Relaxed structures from a DFT study of HCl adsorbed on Al-terminated Al3Ta(110) precovered with 8.6 Cl per nm²

They can include metastable forms and reference structures, such as a clean host or a free molecule. Learned potentials proposed many of the starting structures, and made any amorphous part.

A slab (Al66Cl13HTa18), relaxed in rev-vdW-DF2 with the first 48 atoms held:
98
Lattice="10.8783 0 0 -2.7196 12.8247 0 0 0 25" pbc="T T F"
Al 1.36 2.138 6
Al 4.079 2.138 6
Al 6.799 2.138 6
Al 9.518 2.138 6
Al -1.36 6.412 6
Al 1.36 6.412 6
Al 4.079 6.412 6
Al 6.799 6.412 6
Al -1.36 10.687 6
Al 1.36 10.687 6
Al 4.079 10.687 6
Al 6.799 10.687 6
Al 0 0 7.36
Ta 2.72 0 7.36
Al 5.439 0 7.36
Ta 8.159 0 7.36
Ta 0 4.275 7.36
Al 2.72 4.275 7.36
Ta 5.439 4.275 7.36
Al 8.159 4.275 7.36
Al 0 8.55 7.36
Ta 2.72 8.55 7.36
Al 5.439 8.55 7.36
Ta 8.159 8.55 7.36
Al 1.36 2.138 8.72
Al 4.079 2.138 8.72
Al 6.799 2.138 8.72
Al 9.518 2.138 8.72
Al -1.36 6.412 8.72
Al 1.36 6.412 8.72
Al 4.079 6.412 8.72
Al 6.799 6.412 8.72
Al -1.36 10.687 8.72
Al 1.36 10.687 8.72
Al 4.079 10.687 8.72
Al 6.799 10.687 8.72
Ta 0 0 10.079
Al 2.72 0 10.079
Ta 5.439 0 10.079
Al 8.159 0 10.079
Al 0 4.275 10.079
Ta 2.72 4.275 10.079
Al 5.439 4.275 10.079
Ta 8.159 4.275 10.079
Ta 0 8.55 10.079
Al 2.72 8.55 10.079
Ta 5.439 8.55 10.079
Al 8.159 8.55 10.079
Al 4.076 2.152 11.419
Al 6.786 2.152 11.377
Al -1.349 6.439 11.436
Al 1.368 6.403 11.388
Al 4.083 6.381 11.426
Al 6.787 6.417 11.408
Al -1.352 10.675 11.415
Al 6.791 10.68 11.417
Al 1.356 2.182 11.585
Al 9.513 2.189 11.591
Al 1.36 10.619 11.586
Al 4.069 10.636 11.566
Ta 0.007 4.383 12.707
Ta 2.733 8.413 12.701
Ta 8.151 8.554 12.74
Al 5.441 0.024 12.848
Ta 5.445 4.31 12.794
Ta 0.001 12.809 12.826
Ta 5.442 12.807 12.843
Al 2.705 4.32 12.899
Al 8.189 4.381 12.935
Al 0.011 8.489 12.943
Al 5.423 8.547 12.892
Al 8.151 12.806 12.857
Al 7.074 2.172 13.94
Al 3.853 2.172 14.076
Al 1.352 6.386 14.104
Al 6.838 6.504 14.113
Al -1.364 10.586 14.097
Al 6.799 10.586 14.108
Al -1.358 6.419 14.254
Al 4.093 6.463 14.267
Cl -0.043 2.917 14.898
Cl 2.73 9.8 14.882
Al 1.123 11.626 14.913
Al 4.301 11.652 14.941
Al 1.529 1.046 14.954
Al 9.286 1.01 15.079
Cl 5.596 3.228 15.356
Cl 2.513 6.008 16.066
Cl 5.749 6.783 16.091
Cl -0.26 10.358 16.228
Cl 5.715 10.452 16.269
Cl 2.814 2.241 16.357
Cl 0.113 0.081 16.472
Cl -1.251 6.347 16.457
Cl 2.684 12.467 16.472
Cl 8.205 1.854 16.774
H 8.637 7.98 17.658
Cl 8.119 8.927 18.399

A slab (Al66Cl13HTa18), relaxed in rev-vdW-DF2 with the first 48 atoms held:
98
Lattice="10.8783 0 0 -2.7196 12.8247 0 0 0 25" pbc="T T F"
Al 1.36 2.138 6
Al 4.079 2.138 6
Al 6.799 2.138 6
Al 9.518 2.138 6
Al -1.36 6.412 6
Al 1.36 6.412 6
Al 4.079 6.412 6
Al 6.799 6.412 6
Al -1.36 10.687 6
Al 1.36 10.687 6
Al 4.079 10.687 6
Al 6.799 10.687 6
Al 0 0 7.36
Ta 2.72 0 7.36
Al 5.439 0 7.36
Ta 8.159 0 7.36
Ta 0 4.275 7.36
Al 2.72 4.275 7.36
Ta 5.439 4.275 7.36
Al 8.159 4.275 7.36
Al 0 8.55 7.36
Ta 2.72 8.55 7.36
Al 5.439 8.55 7.36
Ta 8.159 8.55 7.36
Al 1.36 2.138 8.72
Al 4.079 2.138 8.72
Al 6.799 2.138 8.72
Al 9.518 2.138 8.72
Al -1.36 6.412 8.72
Al 1.36 6.412 8.72
Al 4.079 6.412 8.72
Al 6.799 6.412 8.72
Al -1.36 10.687 8.72
Al 1.36 10.687 8.72
Al 4.079 10.687 8.72
Al 6.799 10.687 8.72
Ta 0 0 10.079
Al 2.72 0 10.079
Ta 5.439 0 10.079
Al 8.159 0 10.079
Al 0 4.275 10.079
Ta 2.72 4.275 10.079
Al 5.439 4.275 10.079
Ta 8.159 4.275 10.079
Ta 0 8.55 10.079
Al 2.72 8.55 10.079
Ta 5.439 8.55 10.079
Al 8.159 8.55 10.079
Al 4.093 2.148 11.378
Al 6.8 2.152 11.42
Al -1.347 6.44 11.406
Al 1.355 6.411 11.41
Al 4.075 6.382 11.393
Al 6.796 6.411 11.438
Al -1.351 10.676 11.417
Al 6.791 10.676 11.418
Al 1.366 2.185 11.574
Al 9.511 2.198 11.596
Al 1.368 10.632 11.568
Al 4.076 10.623 11.582
Ta 0.002 4.391 12.711
Ta 2.718 8.414 12.701
Ta 8.164 8.549 12.742
Al 5.441 0.02 12.847
Ta 5.437 4.304 12.794
Ta 0.002 12.804 12.841
Ta 5.441 12.81 12.831
Al 2.685 4.36 12.879
Al 0.023 8.519 12.899
Al 5.436 8.523 12.932
Al -2.711 12.806 12.858
Al 8.178 4.354 12.955
Al 3.791 2.174 13.943
Al 7.042 2.175 14.067
Al 4.098 6.442 14.106
Al 9.504 6.446 14.125
Al -1.349 10.576 14.108
Al 6.817 10.589 14.101
Al 6.82 6.482 14.234
Al 1.359 6.411 14.262
Cl 0.067 2.919 14.887
Cl 2.707 9.798 14.884
Al 4.319 11.623 14.915
Al 1.145 11.653 14.94
Al 9.353 1.054 14.959
Al 1.595 0.984 15.079
Cl 5.294 3.206 15.333
Cl 3.022 5.951 16.063
Cl -0.244 6.779 16.091
Cl 5.702 10.353 16.229
Cl -0.27 10.453 16.271
Cl 8.095 2.28 16.359
Cl 6.728 6.314 16.433
Cl 10.77 0.082 16.479
Cl 2.762 12.469 16.474
Cl 2.686 1.849 16.759
H 7.701 7.971 17.648
Cl 8.207 8.918 18.397

A slab (Al66Cl13HTa18), relaxed in rev-vdW-DF2 with the first 48 atoms held:
98
Lattice="10.8783 0 0 -2.7196 12.8247 0 0 0 25" pbc="T T F"
Al 1.36 2.138 6
Al 4.079 2.138 6
Al 6.799 2.138 6
Al 9.518 2.138 6
Al -1.36 6.412 6
Al 1.36 6.412 6
Al 4.079 6.412 6
Al 6.799 6.412 6
Al -1.36 10.687 6
Al 1.36 10.687 6
Al 4.079 10.687 6
Al 6.799 10.687 6
Al 0 0 7.36
Ta 2.72 0 7.36
Al 5.439 0 7.36
Ta 8.159 0 7.36
Ta 0 4.275 7.36
Al 2.72 4.275 7.36
Ta 5.439 4.275 7.36
Al 8.159 4.275 7.36
Al 0 8.55 7.36
Ta 2.72 8.55 7.36
Al 5.439 8.55 7.36
Ta 8.159 8.55 7.36
Al 1.36 2.138 8.72
Al 4.079 2.138 8.72
Al 6.799 2.138 8.72
Al 9.518 2.138 8.72
Al -1.36 6.412 8.72
Al 1.36 6.412 8.72
Al 4.079 6.412 8.72
Al 6.799 6.412 8.72
Al -1.36 10.687 8.72
Al 1.36 10.687 8.72
Al 4.079 10.687 8.72
Al 6.799 10.687 8.72
Ta 0 0 10.079
Al 2.72 0 10.079
Ta 5.439 0 10.079
Al 8.159 0 10.079
Al 0 4.275 10.079
Ta 2.72 4.275 10.079
Al 5.439 4.275 10.079
Ta 8.159 4.275 10.079
Ta 0 8.55 10.079
Al 2.72 8.55 10.079
Ta 5.439 8.55 10.079
Al 8.159 8.55 10.079
Al 4.093 2.148 11.383
Al 6.799 2.152 11.421
Al -1.346 6.44 11.405
Al 1.355 6.411 11.41
Al 4.075 6.382 11.394
Al 6.795 6.412 11.438
Al -1.351 10.675 11.414
Al 6.791 10.676 11.416
Al 1.366 2.184 11.573
Al 9.511 2.197 11.596
Al 1.368 10.632 11.568
Al 4.075 10.623 11.582
Ta 0.002 4.391 12.71
Ta 2.717 8.414 12.702
Ta 8.164 8.548 12.737
Al 5.44 0.019 12.849
Ta 5.438 4.305 12.795
Ta 0 12.802 12.841
Ta 5.44 12.808 12.833
Al 2.685 4.359 12.88
Al 0.023 8.519 12.899
Al 5.436 8.524 12.93
Al -2.713 12.802 12.858
Al 8.178 4.356 12.955
Al 3.783 2.174 13.955
Al 7.048 2.173 14.067
Al 4.097 6.443 14.109
Al 9.503 6.446 14.123
Al -1.352 10.576 14.101
Al 6.815 10.587 14.096
Al 6.817 6.483 14.236
Al 1.36 6.411 14.261
Cl 0.058 2.921 14.883
Cl 2.705 9.8 14.889
Al 4.321 11.626 14.922
Al 1.138 11.652 14.943
Al 9.352 1.055 14.96
Al 1.586 0.988 15.069
Cl 5.309 3.212 15.313
Cl 3.03 5.949 16.067
Cl -0.242 6.772 16.09
Cl 5.712 10.351 16.24
Cl -0.29 10.445 16.281
Cl 8.091 2.274 16.36
Cl 6.77 6.486 16.44
Cl 10.778 0.1 16.488
Cl 2.754 12.47 16.477
Cl 2.701 1.894 16.713
H 5.937 4.886 17.955
Cl 5.515 3.962 18.773

A slab (Al66Cl13HTa18), relaxed in rev-vdW-DF2 with the first 48 atoms held:
98
Lattice="10.8783 0 0 -2.7196 12.8247 0 0 0 25" pbc="T T F"
Al 1.36 2.138 6
Al 4.079 2.138 6
Al 6.799 2.138 6
Al 9.518 2.138 6
Al -1.36 6.412 6
Al 1.36 6.412 6
Al 4.079 6.412 6
Al 6.799 6.412 6
Al -1.36 10.687 6
Al 1.36 10.687 6
Al 4.079 10.687 6
Al 6.799 10.687 6
Al 0 0 7.36
Ta 2.72 0 7.36
Al 5.439 0 7.36
Ta 8.159 0 7.36
Ta 0 4.275 7.36
Al 2.72 4.275 7.36
Ta 5.439 4.275 7.36
Al 8.159 4.275 7.36
Al 0 8.55 7.36
Ta 2.72 8.55 7.36
Al 5.439 8.55 7.36
Ta 8.159 8.55 7.36
Al 1.36 2.138 8.72
Al 4.079 2.138 8.72
Al 6.799 2.138 8.72
Al 9.518 2.138 8.72
Al -1.36 6.412 8.72
Al 1.36 6.412 8.72
Al 4.079 6.412 8.72
Al 6.799 6.412 8.72
Al -1.36 10.687 8.72
Al 1.36 10.687 8.72
Al 4.079 10.687 8.72
Al 6.799 10.687 8.72
Ta 0 0 10.079
Al 2.72 0 10.079
Ta 5.439 0 10.079
Al 8.159 0 10.079
Al 0 4.275 10.079
Ta 2.72 4.275 10.079
Al 5.439 4.275 10.079
Ta 8.159 4.275 10.079
Ta 0 8.55 10.079
Al 2.72 8.55 10.079
Ta 5.439 8.55 10.079
Al 8.159 8.55 10.079
Al 4.093 2.148 11.378
Al 6.8 2.152 11.422
Al -1.348 6.441 11.405
Al 1.354 6.412 11.405
Al 4.075 6.381 11.394
Al 6.796 6.411 11.442
Al -1.351 10.676 11.416
Al 6.791 10.676 11.418
Al 1.366 2.185 11.575
Al 9.511 2.198 11.596
Al 1.368 10.633 11.567
Al 4.076 10.623 11.581
Ta 0 4.391 12.711
Ta 2.717 8.412 12.703
Ta 8.165 8.549 12.736
Ta 5.435 4.305 12.795
Ta 0.001 12.804 12.844
Ta 5.441 12.81 12.834
Al 5.441 0.019 12.851
Al 2.684 4.359 12.882
Al 0.021 8.522 12.893
Al 5.437 8.52 12.928
Al -2.712 12.806 12.861
Al 8.176 4.356 12.955
Al 3.798 2.173 13.944
Al 7.038 2.176 14.07
Al 4.094 6.441 14.113
Al 9.504 6.45 14.126
Al -1.352 10.577 14.105
Al 6.816 10.586 14.099
Al 1.356 6.417 14.238
Al 6.819 6.488 14.246
Cl 0.066 2.921 14.887
Cl 2.703 9.808 14.872
Al 4.323 11.622 14.923
Al 1.137 11.65 14.948
Al 9.352 1.058 14.959
Al 1.597 0.992 15.079
Cl 5.296 3.213 15.335
Cl 3.074 5.922 16.102
Cl -0.211 6.774 16.083
Cl 5.714 10.336 16.227
Cl -0.294 10.435 16.273
Cl 8.092 2.286 16.356
Cl 6.759 6.409 16.422
Cl 10.768 0.094 16.483
Cl 2.757 12.462 16.478
Cl 2.687 1.853 16.762
H 2.976 7.825 17.631
Cl 2.783 8.863 18.392
